* O2(ads) → 2 O(ads) on Rh(211) covered with 2.8 CH2CHCH2 nm⁻², 1.07 nm² cell: RPBE//rev-vdW-DF2 (remark: any barrier to entering the layer is left out) transition-state energy relative to the gas-phase reactant -0.76 eV
* reaction Ru(cymene)(tmm)* → Ru(CH2C(CH)CH2)(cymene)* + H* on Ru(0001) precovered with 1.9 tmm per nm², 1.59 nm² cell, cymene: p-cymene, tmm: trimethylenemethane: r2SCAN+rVV10//rev-vdW-DF2 (remark: the same calculation in rev-vdW-DF2 missed its lab check on clean surfaces' barriers; the barrier may be too low, as DFT didn't follow the whole path; any barrier to entering the layer is left out) transition-state energy relative to the gas-phase reactant -0.97 eV